Simulation summary

1. As1 Fe1 Mn1 O6 Sr1 in R3: DFT (PBE) (remark: not the ground state) net magnetic moment μ 0.80 Bohr magnetons per atom
2. wurtzite AlP: MACE-MPA-0 (machine-learned potential) second-order elastic constant C44 36.48 GPa, ν (Hill average) 0.297, empirical-model Hv 6.500 GPa, polycrystalline longitudinal sound velocity 8.032 km/s, S-wave velocity of the polycrystalline material 4.313 km/s, Debye temperature ΘD from the average sound velocity 521.4 K; vs lab value: AlP (F-43m): Debye temperature 687 K (300 K); AlP (zincblende, F-43m): Knoop hardness 500 kgf/mm² (300 K)
3. Pb1 Se1 Te1 Zn1 in Pmm2: PBE+D3(BJ) lowest zone-centre optic mode frequency (negative when imaginary) -74.77 1/cm
4. C1 N2 Nb1 Ti2 in Amm2, under biaxial strain of +1% in the (100) plane: r2SCAN+rVV10 electronic DOS in a window of about ±0.4 eV centered on the Fermi energy 0.376 states/eV per atom
5. CsCl-type PdCu: DFT (r2SCAN) (remark: doubtful: the average over energy may be far from the value at the Fermi level itself, and can even change the other way) electronic DOS in a window of about ±0.2 eV centered on the Fermi energy 0.851 states/eV per atom
6. N4 Si1 Zr2 in Cc: DFT (PBE) formation energy -1.27 eV per atom
7. In1 N1: DFT (PBE) bulk modulus B 122 GPa; vs lab value: bulk modulus 125 GPa (wurtzite, X-ray diffraction)
8. S1 Se1 Sn1 in P3m1: PBE+D3(BJ) cell volume per atom 24.0 Å^3/atom